Computed values

1. cubic BaZrO3 (space group Pm-3m), +1% uniaxial strain along [001]: r2SCAN elastic strain energy 1.268 meV per atom, σ_uniaxial (tensile > 0) 2.691 GPa
2. InS2Sc (space group R-3m): HSE06 (remark: without LO-TO splitting) ω_max(Γ) 320 cm-1
3. BiBr2I4K2Tl (space group P1): PBEsol cell volume per atom 43.0 Å³ per atom
4. MgY3 (space group Pm-3m): PBEsol calculated density 4.195 g/cc, average nearest-neighbour interatomic distance 3.441 Å, lattice parameter along the a axis 4.866 Å, mean bond length between the Mg site and its 12 nearest neighbours 3.441 Å
5. Al2Mn (space group P6/mmm): LDA+SOC (remark: not the ground state) net magnetic moment μ 0.60 μB/atom
6. YWO4 (space group Cmmm), -2% biaxial strain in the (001) plane: BEEF-vdW cell volume per atom 13.0 Å³ per atom
7. Ge2PbS2Se (space group Cmc2_1): PBEsol (remark: without LO-TO splitting) ω_max(Γ) 258 cm-1
8. BrH4ILiNaO2 (space group Pm), pressurized to 8 GPa: LDA cell volume per atom 11.7 Å³ per atom
9. As2B3Sb (space group P3m1), -2.25% biaxial strain parallel to (10-10): r2SCAN cell volume per atom 14.6 Å³ per atom
10. CdP4Sn2Sr (space group I-4): PBEsol incompressibility 46 GPa
11. C3W2Zr2 (space group Imm2), constrained to the Ti2W2C3 lattice: PBEsol electron-phonon resistivity at 300 K 32.1 μΩ·cm
12. PdCd2Ga (space group Fmmm), on the lattice of PdAu2Ga: LDA mean density of states in a window of roughly ±0.4 eV centred on E_F 0.333 states/eV per atom
13. calcite-type BInO3 (space group R-3c): PET-OMAD-S (machine-learned potential) elastic modulus C44 67.20 GPa, highest Γ-point phonon frequency of the simulation cell 1212 cm-1, isotropic Poisson ratio (VRH) 0.301, longitudinal sound velocity v_l (polycrystalline) 6.881 km s⁻¹, transverse sound velocity v_t of the polycrystalline aggregate 3.673 km s⁻¹, Debye temperature from elastic constants 557.8 K
14. Ta3Nb3CN2 (space group P3m1): PBEsol (remark: without LO-TO splitting) ω_max(Γ) 653 cm-1
15. Ca4Sn2TeSe5 (space group C2/m): r2SCAN cell volume per atom 27.9 Å³ per atom
16. BeO (space group P4_2/mnm): r²SCAN+D3(BJ) lowest ω_opt(Γ) (< 0 if imaginary) 185.8 cm-1, relative permittivity ε_r (electronic contribution, averaged over directions) 2.877, n_avg (long-wavelength limit, mean over directions) 1.696, signed birefringence (n_ε − n_ω) -0.014; vs lab value: BeO (bromellite (wurtzite type), P63mc): refractive index 1.719 (at 589 nm); BeO (bromellite, P63mc): size of the birefringence 0.015 (at 589 nm); BeO (wurtzite, P63mc): electronic permittivity 3